First-principles data

Q: What does r2SCAN+rVV10 give for a surface Hf atom (bonded to 6 O, and to Cl of the adsorbate; 3.2 Å below the adsorbate-free surface's top heavy atom) beside intact adsorbed MoOCl4 on am-HfO2 with a surface OH concentration of 6.7 per nm² (0.84 nm⁻² coverage) (remark: one small patch, and a learned potential made the glass; at best metastable, as a reacted form is lower; a bond of the surface opens)?
A: The shortest Hf–O bond is 1.99 Å, the length of the longest hafnium–oxygen bond is 2.38 Å and the bond length between surface Hf and adsorbate Cl is 2.86 Å.